{"formula": "tetragonal Ca2IrPt3Si4", "sg": "#115", "case": "neutral Ca vacancy (VCa), 30-atom cell", "xc": "DFT (r2SCAN)", "electronic density of states near the Fermi level (within about 0.4 eV) [states/eV per atom]": 0.354}
{"formula": "tetragonal Y2Ni3ZnGe4", "sg": "#115", "xc": "r2SCAN+SOC", "electronic density of states near the Fermi level (within about 0.4 eV) [states/eV per atom]": 0.379}
{"formula": "tetragonal La2Pd4As3Te", "sg": "#115", "xc": "mBEEF", "electronic density of states near the Fermi level (within about 0.4 eV) [states/eV per atom]": 0.452}
{"formula": "MnP-type WP", "sg": "#62", "xc": "r2SCAN+SOC", "electronic density of states near the Fermi level (within about 0.4 eV) [states/eV per atom]": 0.427}